Calculated properties

Crystal & System & Functional & Remark & Result \\
\hline
amorphous In$_2$O$_3$ & O atom (bonded to 4 In; 3.91 Å from the defect) at interstitial H (charge -1; as H on metal; nearest metals In at 1.9 Å, In at 1.9 Å, In at 2.7 Å, In at 2.7 Å and In at 3.4 Å) & r²SCAN & such values missed their lab check; a learned potential made the glass; usually not the lowest form at this charge; includes a lasting rearrangement of the glass & ¹⁷O quadrupolar coupling constant C_Q -1.50 MHz; electric field gradient asymmetry parameter 0.43 \\
a-InGaZnO$_4$ model prepared by cooling at 3 K/ps & O atom (bonded to 2 In and 1 Zn; to 2 In, 1 Ga and 1 Zn without the defect; 2.95 Å from the defect) at an O vacancy holding one H (charge -1; as H on metal; the missing O was bonded to 2 In, 1 Ga and 1 Zn; nearest metals In at 1.3 Å, In at 2.1 Å, Ga at 2.3 Å, Zn at 2.7 Å and Ga at 3.4 Å) & HSE06 on r2SCAN geometries & such values missed their lab check; a learned potential made the glass; metals trap two of the electrons, and in HSE06 such forms are almost never as stable as charge +1 & ¹⁷O quadrupolar coupling constant C_Q -3.04 MHz \\
amorphous phase of In-Ga-Zn-O with 1:2:1 cation stoichiometry & O atom (bonded to 2 In and 2 Zn; 3.06 Å from the defect) at an O vacancy holding one H (charge -1; as H on metal; the missing O was bonded to 1 In, 2 Ga and 1 Zn; nearest metals Zn at 1.8 Å, In at 2.2 Å, Ga at 2.4 Å, Ga at 3.1 Å and Zn at 3.4 Å) & HSE06 on r2SCAN geometries & such values missed their lab check; a learned potential made the glass; it may ionize in a larger cell; metals trap two of the electrons, and in HSE06 such forms are almost never as stable as charge +1 & ¹⁷O quadrupolar coupling constant C_Q -1.60 MHz \\
amorphous phase of In-Ga-Zn-O with 1:3:2 cation stoichiometry & O atom (bonded to 2 Ga and 1 Zn; 3.10 Å from the defect) at an O vacancy holding one H (charge -1; as H on metal; the missing O was bonded to 2 Ga and 1 Zn; nearest metals Zn at 1.2 Å, Ga at 1.8 Å, Ga at 2.2 Å, Zn at 3.1 Å and Zn at 3.6 Å) & LAK on r2SCAN geometries & such values missed their lab check; a learned potential made the glass; metals trap two of the electrons, and in HSE06 such forms are almost never as stable as charge +1; includes a lasting rearrangement of the glass & ¹⁷O quadrupolar coupling constant C_Q 3.68 MHz \\
a-GaZnO (Ga:Zn = 1:2) & O atom (bonded to 2 Ga and 1 Zn at 1.87 to 2.03 Å), melt-quench model no. 1, without defects & r2SCAN with semicore states & such values missed their lab check; a learned potential made the glass & ¹⁷O quadrupolar coupling constant C_Q -4.18 MHz \\
a-InZnO (In:Zn = 1:2) & O atom (bonded to 3 In and 1 Zn; 2.93 Å from the defect) at an O vacancy (charge 0; the missing O was bonded to 2 In and 3 Zn; nearest metals Zn at 2.0 Å, In at 2.0 Å, Zn at 2.1 Å, In at 2.2 Å and Zn at 2.5 Å) & HSE06 on r2SCAN geometries & such values missed their lab check; a learned potential made the glass; it may ionize in a larger cell & ¹⁷O quadrupolar coupling constant C_Q -2.30 MHz \\
a-InZnO (In:Zn = 1:1) & O atom (bonded to 2 In and 2 Zn at 1.90 to 2.21 Å), melt-quench model no. 4, without defects & r²SCAN & such values missed their lab check; a learned potential made the glass & ¹⁷O quadrupolar coupling constant C_Q -0.84 MHz; electric field gradient asymmetry parameter 0.11 \\
amorphous phase of In-Ga-Zn-O with 3:1:1 cation stoichiometry & O atom (bonded to 3 In and 1 Zn; 3.04 Å from the defect) at an O vacancy (charge 0; the missing O was bonded to 2 In and 1 Zn; nearest metals In at 1.3 Å, In at 2.2 Å, Zn at 2.8 Å, Ga at 3.2 Å and In at 3.5 Å) & r²SCAN & such values missed their lab check; a learned potential made the glass; includes a lasting rearrangement of the glass & ¹⁷O quadrupolar coupling constant C_Q -2.42 MHz; electric field gradient asymmetry parameter 0.79 \\